First-principles data

With r2SCAN, we obtain for HfTiCo₂Ir₂Ga₂ (P4̄m2, tetragonal) a maximum integrated spin magnetization within an atomic sphere of 1.47 μ_B, a mean spin splitting ⟨ΔEs⟩ of the filled bands (topmost 1 eV) of 0.053 eV, an average spin splitting within 1 eV above the conduction band minimum of 0.12 eV and an altermagnetic stabilisation energy, min E_other − min EAM of 2.7 meV per magnetic atom.
With r2SCAN, we obtain for MnFeRu₂ (P4/mmm, tetragonal) a maximum integrated spin magnetization within an atomic sphere of 3.44 μ_B.
With r2SCAN+U, we obtain for orthoferrite YFO a maximum integrated spin magnetization within an atomic sphere of 3.94 μ_B, a mean spin splitting ⟨ΔEs⟩ of the filled bands (topmost 1 eV) of 0.018 eV, an average spin splitting within 1 eV above the conduction band minimum of 0.006 eV and an altermagnetic stabilisation energy, min E_other − min EAM of 28 meV per magnetic atom.
With r2SCAN, we obtain for Gd(CN2)Cl (P21/m) a maximum integrated spin magnetization within an atomic sphere of 6.91 μ_B.
Calculations on Mn3Sb2O4I4 (Cmce) with r2SCAN+U+rVV10 yield a maximum integrated spin magnetization within an atomic sphere of 4.04 μ_B, a mean spin splitting ⟨ΔEs⟩ of the filled bands (topmost 1 eV) of 0.009 eV, an average spin splitting within 1 eV above the conduction band minimum of 0.00 eV and an altermagnetic stabilisation energy, min E_other − min EAM of 0.3 meV per magnetic atom.
Calculations on CsPuH₂Cl₈ (P1̄, triclinic) with r2SCAN+rVV10 yield a maximum integrated spin magnetization within an atomic sphere of 3.16 μ_B.
Calculations on La₂MnPt₃Ge₄ (P4̄m2, tetragonal) with r2SCAN yield a maximum integrated spin magnetization within an atomic sphere of 3.88 μ_B.
Calculations on Co₂ZrGa Heusler alloy with r2SCAN yield a maximum integrated spin magnetization within an atomic sphere of 1.29 μ_B.